Calculated properties

non-crystalline InGaZnO4 formed by cooling at 270 kelvin per picosecond, metal with a share of the trapped electrons at an O vacancy holding one H (charge -1; with two electrons trapped on metals)
functional: HSE06 on r2SCAN geometries
remark: such values missed their lab check; a learned potential made the glass; most sites may ionize in a larger cell; some sites include a lasting rearrangement of the glass; most sites are probably less stable than at charge +1
⁷¹Ga QCC magnitude (C_Q), avg. of 4 sites where the metal is Ga: 20.4 MHz
lower end of the range of unsigned ⁷¹Ga quadrupole couplings C_Q at 4 such gallium sites: 18.4 MHz
⁷¹Ga QCC magnitude (C_Q), max. of 4 sites where the metal is Ga: 25.0 MHz
1σ spread in the absolute ⁷¹Ga quadrupole coupling constant C_Q across 4 sites where the atom is Ga: 3.1 MHz